Within r2SCAN, the oxygen vacancy with added sulfur near the interface between HfO₂ and (001) silicon (0.3 Å into the amorphous HfO2 from interface 1, the upper (001) face of Si against HfO2) (remark: one site in one model; the defect moves or rebonds away from this site; a nearby site is lower; not checked against measurements) is found to have a sulfur binding energy (positive when bound, relative to the free atom) for a charge-conserving reaction at q = 0 of 4.96 eV, a binding energy Eb with respect to a free S atom (EF at Si mid-gap, Eb > 0 if bound) of 4.96 eV and a binding energy Eb with respect to a free S atom (EF at the Si CBM, Eb > 0 if bound) of 4.96 eV.
In on Si's site at the Si core of the basal 90° Shockley partial in SiC in P63mc (4H polytype, Burgers vector 1/3⟨1-100⟩, line along ⟨11-20⟩, glide plane (0001), core structure: glide set, with the single-period reconstruction, one defect per 12.3 Å of line) was studied in dielectric-dependent r2SCAN hybrid on r2SCAN geometries (remark: the same calculation in r2SCAN missed its lab check in Si; the clean core has a lower form, which was corrected for), where its binding energy to the dislocation in charge state -1 (positive = attractive) equals 1.07 eV.
Within r2SCAN+rVV10//rev-vdW-DF2, adsorbed AlI₃ on Al-terminated NiAl(100) (remark: the same calculation in rev-vdW-DF2 missed its lab check; some starts fell apart, so it may be short-lived) is found to have an adsorption energy E_ads (negative = bound) of -3.19 eV and a ΔEf (vs. Al(s), HI(g), H₂(g)) of -6.02 eV.
A surface F atom (bonded to Zn, and to Ti of the adsorbate; level with the adsorbate-free surface's top heavy atom) beside reacted TiCl4 (split into Cl3Ti (on F, O and Zn) and Cl (on Zn)) on fluorinated wurtzite ZnO(101̄0) with 11.9 F per nm² (coverage 0.75 per nm²) was studied in PBEsol ΔSCF on r2SCAN+rVV10 geometries (remark: its lab check passed, but had no case like this; the surface is metastable, as it has a lower form; other products may be lower), where its F 1s binding energy (referenced to the vacuum level of the adsorbate-free surface, calibrated to one measured line) equals 691.89 eV.
Within RPBE-D3//r2SCAN+rVV10, trisilylamine adsorbed on GaN(0001), with OH on three in four of the top Ga atoms and H2O on the rest (coverage 0.95 per nm², intact) (remark: not checked against measurements; the slab has an unscreened polarization field; the surface is metastable, as it has a lower form) is found to have an adsorption energy (negative if bound) of -0.45 eV.
Os replacing Sn in rutile tin dioxide (net spin 2 μB at charge +2 and 3 μB at charge +1, in a metastable form at charge +2) was studied in HSE06 + one-dimensional multiphonon theory (remark: other routes probably dominate; such values missed their lab check badly, and real capture can be far faster), where its hole capture cross section by direct multiphonon emission at 300 K for the defect in charge state +1 equals 3.5e-20 cm², its hole capture cross section by direct multiphonon emission at 150 K for the defect in charge state +1 equals 4.2e-21 cm², its hole capture cross section by direct multiphonon emission at 450 K for the defect in charge state +1 equals 8.5e-20 cm², its hole capture coefficient Cp at 300 K by direct multiphonon capture, initial charge state +1 equals 3.5e-13 cm³/s and its thermal activation energy of σp near 300 K, hole capture by the defect in charge state +1 equals 0.06 eV.
Within CCSD(T)//ωB97X-D3(BJ), the gas-phase reaction PtHCl(CO)₂ + H₂ → PtH₂(CO)₂ + HCl (remark: the same calculation in ωB97M-V missed its lab check on activation energies; its basis overbinds saddles with such heavy atoms, so the barrier is probably too low) is found to have an enthalpy of activation at 298 K (singlet pathway, from separated reactants) of 125.9 kJ/mol.
A pair made of W replacing Hf and Sr replacing Hf in ordered Hf₀.₅Zr₀.₅O₂ in Pc, #7 (polar orthorhombic phase, Hf and Zr in alternate (001) planes, charge -2, spin 1, about C1 symmetry, nucleus: W with 7 O at 2.00 to 2.20 Å, part of the defect and with the most spin) was studied in DD-PBE0 on HSE06 geometries (remark: transition-metal guests' couplings missed their lab check; the orbital term is left out, and may be large; the isotropic part lacks core polarization), where its b(¹⁸³W) (hyperfine tensor with A∥ = a + 2b) equals 8.19 MHz.
Pd replacing Al in 2H-aluminum nitride (net spin 2 μB at charge -1 and 1 μB at charge -2) was studied in HISS (remark: such values missed their lab check), where its Franck–Condon relaxation energy in charge state -1 after a vertical transition from charge state -2 equals 0.71 eV, its Huang–Rhys factor S for relaxation in charge state -1 from the geometry of charge state -2 equals 12, its effective vibrational quantum ħΩ at charge -1 along the generalized coordinate Q between charge states -1 and -2 equals 52 meV, its Franck–Condon relaxation energy in charge state -2 after a vertical transition from charge state -1 equals 0.70 eV, its Huang–Rhys factor S for relaxation in charge state -2 from the geometry of charge state -1 equals 12 and its effective vibrational quantum ħΩ at charge -2 along the generalized coordinate Q between charge states -1 and -2 equals 48 meV.
Be-substituted 3C-SiC (F-43m) at a doping level of 1.5×10²¹ atoms/cm³ (3.12% of C lattice positions) (periodic array of neutral dopants, at the undoped r2SCAN lattice, site symmetry -42m, no spin-orbit coupling) was studied in HSE06 on r2SCAN geometries (remark: not checked against measurements; another form is close in energy, and other methods may prefer it), where its magnetic moment per impurity atom equals 2 μ_B, its local magnetic moment of Be equals 0.42 μ_B and its magnetic moment on the ligands of Be equals 0.42 μ_B.
Within HISS, a pair made of a S substitutional and a B substitutional in diamond-cubic germanium (net spin 0 μB at charge +1 and 1 μB at charge 0) (remark: such values missed their lab check) is found to have a vertical emission energy for radiative electron capture at charge state +1 of 0.34 eV, a vertical photoionisation energy for electron release from charge state 0 of 0.87 eV, a vertical emission energy for radiative hole capture at charge state 0 of 0.20 eV and a Franck-Condon photoionization energy for hole release from charge +1 of 0.72 eV.
The band of the symmetric Ge-H stretch of GeH3 bonded to Ge (one mode per cell) at the reacting site after the step Ge2H6(g) → GeH3* + GeH3* (at the two atoms of one dimer (bare Si and bare Ge)) on Si(001)-2×1 with adsorbed H on all spectator sites (2.4 nm² cell) was studied in PBEsol (remark: not checked against measurements; the product may have lower forms), where its IR band intensity per simulation cell (electric field along the surface normal) equals 29 km/mol.
An O atom (bonded to 2 Ga and 1 Zn; 3.02 Å from the defect) at interstitial H (charge +1; as a hydroxyl; nearest metals Ga at 2.3 Å, Ga at 2.4 Å, Ga at 2.6 Å, Zn at 2.6 Å and Ga at 3.1 Å) in amorphous Ga-Zn oxide (Ga:Zn = 5:1) was studied in LAK on r2SCAN geometries (remark: such values missed their lab check; a learned potential made the glass; the sign means little, as η is near 1), where its C_Q(¹⁷O) equals 4.76 MHz.
Within r2SCAN+rVV10//rev-vdW-DF2, the reaction Ru(tmm)(CO)3* → Ru(CO)3* + tmm* on Al/Ru-terminated RuAl(110) (tmm: trimethylenemethane) (remark: the same calculation in rev-vdW-DF2 missed its lab check; a pose with a barely broken bond is lower; DFT didn't follow the whole path; the slab's lower magnetic state isn't used) is found to have an energy barrier for the surface reaction from the adsorbed initial state of 0.12 eV.
Within binary-encounter-Bethe (BEB) theory on G0W0 levels//ωB97X-D3(BJ), gaseous GeCl2(CO) (name: carbonyldichlorogermanium) (remark: not checked against measurements) is found to have a total electron impact ionisation cross-section at 100 eV of 12.8 Å², a total electron impact ionisation cross-section at 200 eV of 9.92 Å², a total electron impact ionisation cross-section at 500 eV of 5.71 Å² and a total electron impact ionisation cross-section at 1000 eV of 3.43 Å².
Within TASK on r2SCAN geometries, Br-doped CdTe (F-43m, 4.5×10²⁰ cm⁻³, 3.12% of Te sites substituted) (periodic array of neutral dopants, at the undoped r2SCAN+rVV10 lattice, no spin-orbit coupling) (remark: not checked against measurements) is found to have a number of conduction electrons per impurity atom of 1.
Within r2SCAN, a (V_O + 2H) defect near the interface of orthorhombic Hf₀.₅Zr₀.₅O₂(100) on an amorphous SiO₂ layer (1.9 Å into the amorphous SiO2 from interface 1) (remark: one site in one model; the passivant doesn't stay bonded at the defect; the same calculation in HSE06 missed its lab check) is found to have an ε(+2/0) above the valence band of orthorhombic-phase Hf₀.₅Zr₀.₅O₂ of 2.80 eV and an ε(0/-2) above the valence band of orthorhombic-phase Hf₀.₅Zr₀.₅O₂ of 3.86 eV.
A surface Co atom (bonded to H and 9 Co, and to Ge of the adsorbate; 0.1 Å above the adsorbate-free surface's top heavy atom; one of 2 alike) beside the adsorbed product of the step GeH4 → GeH3* + H* on uncovered (0001) face of cobalt (coverage 1.19 per nm²) was studied in RPBE ΔSCF on r2SCAN+rVV10 geometries (remark: its lab check passed, but had no case like this; its calibration, in a metal, may not carry over; the product may have lower forms; about the mean of a spin-split line), where its Co 2p3/2 BE (vs. EF, one-point calibration to experiment) equals 778.28 eV.
the reaction ZrCp2Cl2* → Zr(cyclo[CCHCHCHCH])CpCl2* + H* on Si-terminated ZrSi2(021) (axes c < a < b) was studied in r2SCAN+rVV10//rev-vdW-DF2 (remark: the same calculation in rev-vdW-DF2 missed its lab check; the barrier may be far too high, as the path may not begin at the reactant's lowest pose), where its energy barrier for the surface reaction from the adsorbed initial state equals 1.17 eV and its ETS relative to the gas-phase reactant equals 0.08 eV.
the gas-phase insertion TS for Ti(CH₃)Cl₃ + SiCl₂ → Ti(SiCl₂CH₃)Cl₃ (singlet path) was studied in ωB97X-D3(BJ), where its absolute frequency of the imaginary mode equals 83 cm-1 and its sum of Hirshfeld atomic charges Σq over the fragment from reactant 1 equals 0.00 e.
gaseous V(NMe2) (name: (dimethylamido)vanadium) was studied in G0W0@ωB97X-D3(BJ)//ωB97X-D3(BJ) (remark: not checked against measurements), where its BE of occupied level 13 (levels counted from the highest, degeneracies grouped) equals 26.8 eV.
An O atom (bonded to C, and to In of the surface) of intact adsorbed HCOOH on hydroxylated cubic bixbyite In₂O₃(111) (3.4 bridging OH/nm²) (coverage 0.56 per nm²) was studied in HSE06 ΔSCF on r2SCAN+rVV10 geometries (remark: not checked against measurements; at best metastable, as a reacted form is lower), where its O 1s XPS chemical shift referenced to the O atom bonded to C in the free HCOOH molecule equals -3.84 eV.
An In atom (bonded to 6 O; to 5 O without the defect; 3.78 Å from the defect) at an O vacancy (charge 0; the missing O was bonded to 3 In; nearest metals In at 1.5 Å, In at 1.9 Å, In at 2.7 Å, In at 2.8 Å and Zn at 2.9 Å) in amorphous In-Zn oxide (In:Zn = 5:1) was studied in LAK on r2SCAN geometries (remark: such values missed their lab check, which had only other elements; a learned potential made the glass), where its ¹¹⁵In quadrupolar coupling constant C_Q equals 108 MHz.
C on As's site next to interstitial H in zinc-blende AlAs in F-43m (charge 0, C3v symmetry) was studied in r2SCAN, where its d(C–H) at the defect (64-atom host supercell, 1 k-point) equals 1.124 Å and its total spin magnetic moment equals 0 μ_B.
Within DLPNO-CCSD(T)/CBS//B3LYP-D4 plus ωB97M-V/SMD solvation, Si–O bond cleavage in Si(OSiH₃)(OH)₂-OSiH₃ (a cluster model of SiO₂) by OH⁻ in aqueous solution (2 further explicit waters, etchant at 1 mol/L, associative path) (remark: this method missed its lab check; the change with temperature is unreliable) is found to have a lg(k/s⁻¹) per bond from Eyring theory at 80 °C and c(etchant) = 1 mol/L of 4.1.
Within r2SCAN with a full core hole, an O atom (of a hydroxyl; neighbours Ga at 1.85 Å (which has 4 O), In at 2.12 Å (6 O); H at 1.019 Å; 1.02 Å from the defect) at interstitial H (charge +1; as a hydroxyl; nearest metals Ga at 2.4 Å, Ga at 2.5 Å, In at 2.5 Å, Ga at 2.7 Å and Ga at 3.3 Å) in In-Ga-O in the amorphous phase (In:Ga at. ratio 1:5) (1 eV broadening, energy scale calibrated to ZnO's measured peak) (remark: such values missed their lab check; a learned potential made the glass) is found to have a leading-edge position of the O K-edge XAS at σ_abs = 0.25 Mb of 533.31 eV, a normalized first moment of the O K-edge XAS spectrum over 528–548 eV of 539.75 eV, an energy of the 1st of 3 peaks in the oxygen K-edge X-ray absorption spectrum of 534.8 eV, a photon energy of O K-edge absorption peak 2 of 3 of 539.7 eV and an oxygen K-edge NEXAFS peak position (3rd peak out of 3) of 544.9 eV.
The reaction O-H* + O-AlMe(OiPr)* → (O)2Al(OiPr)* + CH4 (later ligand exchange; following O-H* + AlMe2(OiPr) → O-AlMe(OiPr)* + CH4; the grafted Al is bonded to one O and one OH of the surface) on hydroxylated α-Al2O3(0001), with 15.3 bridging OH per nm² (1.37 nm² cell) was studied in rev-vdW-DF2//r2SCAN+rVV10 (remark: not checked against measurements), where its reaction energy to the separated products at the best site found equals -1.28 eV.
Within r2SCAN, Si₃Ge (P-4m2) with a substitutional Zn concentration of 7.5×10²⁰/cm³ (2.08% of Si lattice sites) (ordered alloy, periodic array of neutral dopants, site beside 2 Si and 2 Ge, at the undoped r2SCAN lattice, site symmetry mm2) (remark: not checked against measurements; another form is close in energy, and other methods may prefer it) is found to have a difference in Fermi level depth in the valence band (with SOC minus without, undoped host, rigid bands, equal hole count) of 0.037 eV.
Sn interstitial migration in dinickel silicide (Ni₂Si) in Pnma, #62 (axes b < a < c) was studied in r2SCAN (remark: not checked against measurements; the whole cell distorts, so it may depend on the cell's size), where its energy barrier for migration parallel to [010] equals 2.12 eV, its Em in the (001) plane equals 2.18 eV, its migration barrier in all three dimensions equals 2.39 eV and its solution energy at the highest saddle point, relative to bulk Sn equals 7.28 eV.
the reaction CHCOH* → CCOH* + H* on Al/Cu-terminated η2-CuAl(001) (axes b < c < a) was studied in r2SCAN+rVV10//rev-vdW-DF2 (remark: not checked against measurements), where its surface reaction energy ΔE, each adsorbate in its own cell equals 0.39 eV.
a single W adatom at a B step (with a triangular microfacet) of Re(0001) was studied in transition-state theory on PBEsol with r2SCAN+rVV10's prefactor (remark: the same calculation in r2SCAN+rVV10 missed its lab check on barriers), where its terrace hopping rate per path at 25 °C equals 390000 s⁻¹, its terrace hopping rate per path at 100 °C equals 8.8e+06 s⁻¹, its terrace hopping rate per path at 250 °C equals 3.1e+08 s⁻¹ and its terrace hopping rate per path at 400 °C equals 2.2e+09 s⁻¹.
Within HSE06 ΔSCF on r2SCAN+rVV10 geometries, a C atom (in C4H10AlO; bonded to H, O and 2 C) of the adsorbed product of the step O-H* + AlMe2(OiPr) → O-AlMe(OiPr)* + CH4 on hydroxylated β-Ga2O3(010), with 5.8 terminal OH and 5.8 bridging OH per nm² (coverage 0.73 per nm²) (remark: its lab check passed, but had no case like this; the product may have lower forms) is found to have a C 1s binding energy (referenced to the vacuum level of the adsorbate-free surface, calibrated to one measured line) of 291.47 eV.